Calculated properties

diamond cubic silicon, Au_Si–F_i center, overall spin moment 2 μB when the defect charge is 0, 1 μB when it is -1 / HISS (remark: it has rearranged away from the named sites; the spin is unsure; such values missed their lab check) / relaxation energy in charge state 0, from the equilibrium geometry of charge state -1: 0.26 eV / relaxation energy in charge state -1, from the equilibrium geometry of charge state 0: 0.20 eV
sapphire (aluminum oxide), Rh_Al center, overall spin moment 1 μB when the defect charge is -3, 0 μB when it is -4 / DFT (r2SCAN) (remark: one charge is never the lowest (negative U); an unsure charge correction; such values missed their lab check) / relaxation energy in charge state -3, from the equilibrium geometry of charge state -4: 1.64 eV / electron–phonon coupling strength (Huang–Rhys factor) in charge state -3, from the geometry of charge state -4: 52 / effective phonon energy ħΩ in charge state -3, along the -3/-4 configuration coordinate: 26 meV / relaxation energy in charge state -4, from the equilibrium geometry of charge state -3: 1.68 eV / electron–phonon coupling strength (Huang–Rhys factor) in charge state -4, from the geometry of charge state -3: 45 / effective phonon energy ħΩ in charge state -4, along the -3/-4 configuration coordinate: 31 meV